Simulation summary

At the DFT-PBEsol level, Ag5Cu [Amm2] shows a ΘD (elastic) of 235.2 K. At the DFT-r2SCAN level, CGeSi5Sn [I-4] shows a ΘD (elastic) of 546.7 K.